Q: What does DFT-r2SCAN give for LaPtBr (P-3m1)?
A: The K0 is 18 GPa.